Calculations on tetragonal strontium scandium niobium oxide Sr₂ScNbO₆ (P4/mbm) with r2SCAN yield an E − E(I4/m ordering) of 60.96 meV/atom.